Calculated properties

Within transition-state theory on rev-vdW-DF2//r²SCAN+rVV10, the reaction N-H* + MoO2Cl2 → N-MoO2Cl* + HCl at a full inhibitor layer of 1,2,4-triazole (bound by triazole + NH2* → C2H2N3* + NH3; 3.4 per nm²) on NH2/NH-terminated amorphous Si3N4 (4.3 NH2/nm², 4.3 NH/nm²) (1.16 nm² cell, gas at 10 Pa) (remark: not checked against measurements; its edge-sharing tetrahedra may be unusually reactive; one patch of a glass that a learned potential made; the slab has a lower form; with estimated vibrations) is found to have an Arrhenius activation energy E_a with the adsorbed state as initial state, T = 400 °C of 1.69 eV, a log10 k_fwd (k_fwd in s⁻¹, adsorbed reactant) at 400 °C of 0.5 and a log10 of the fraction of impinging molecules that react at 400 °C of -9.1.

Within transition-state theory on HSE06-D3(BJ)//r²SCAN+rVV10, the reaction O-[C3H9Si]* + Hf(NO3)4 → O-Hf(NO3)3* + [C3H9Si]NO3 at a full inhibitor layer of (dimethylamino)trimethylsilane (bound by SiMe3(NMe2) + H* → SiC3H9* + C2H7N; 2.8 per nm²) on a-SiO2 slab with 4.1 surface OH per nm² (1.45 nm² cell, gas at 10 Pa) (remark: not checked against measurements; one patch of a glass that a learned potential made; the slab has a lower form; with estimated vibrations) is found to have an Arrhenius activation energy E_a with the adsorbed state as initial state, T = 250 °C of 2.34 eV, a log10 k_fwd (k_fwd in s⁻¹, adsorbed reactant) at 250 °C of -11.0, a lg(k_rev/s⁻¹), T = 250 °C of 4.7 and a log10 of the fraction of impinging molecules that react at 250 °C of -23.5.

Within transition-state theory on rev-vdW-DF2//r²SCAN+rVV10, the reaction O-H* + WCl5 → O-WCl4* + HCl on a-Al2O3 slab with 7.2 surface OH per nm² (1.11 nm² cell, gas at 10 Pa) (remark: this method missed its lab check on sticking probabilities; a lower path may exist; includes a surface proton's move; one patch of a glass that a learned potential made; the adsorbed molecule has a nearly broken bond; the slab has a lower form; with estimated vibrations) is found to have an Arrhenius activation energy E_a with the adsorbed state as initial state, T = 250 °C of 0.78 eV and a log10 k_fwd (k_fwd in s⁻¹, adsorbed reactant) at 250 °C of 6.2.

The reaction MoCl5 → MoCl4* + Cl* at a full inhibitor layer of butanethiol (bound by BuSH → C4H9S* + ½ H2; 5.7 per nm²) on Ru(0001) (clean surface) (1.57 nm² cell, gas at 10 Pa) was studied in transition-state theory on rev-vdW-DF2//r²SCAN+rVV10 (remark: not checked against measurements; each molecule is taken to wait as the bound ion; from a constrained structure, not a true saddle; its electronic state is in doubt; the adsorbed precursor is ionized, so this holds only at about one per cell; the inhibitors move aside, over an unknown barrier; the top may be a constrained point on the way into the layer; with estimated vibrations), where its Arrhenius activation energy E_a with the adsorbed state as initial state, T = 400 °C equals 2.73 eV and its log10 k_fwd (k_fwd in s⁻¹, adsorbed reactant) at 400 °C equals -8.0.

Within transition-state theory on optB88-vdW//r²SCAN+rVV10, the reaction Mo(C6H6)2 → C12H11Mo* + H* (by C-H scission) at a full inhibitor layer of bis(dimethylamino)dimethylsilane (bound by SiMe2(NMe2)2 → SiC4H12N* + C2H6N*; 1.3 per nm²) on W(110) (clean surface) (1.48 nm² cell, gas at 10 Pa) (remark: not checked against measurements; the inhibitors move aside, over an unknown barrier; with estimated vibrations) is found to have an Arrhenius activation energy E_a with the adsorbed state as initial state, T = 250 °C of 0.88 eV, a log10 k_fwd (k_fwd in s⁻¹, adsorbed reactant) at 250 °C of 3.5 and a lg(k_rev/s⁻¹), T = 250 °C of 7.8.